{"formula": "YCu4Si2", "sg": "I4/mmm", "xc": "WC", "remark": "doubtful: it includes the strain energy of another functional's geometry", "heat of formation [eV/atom]": -0.21}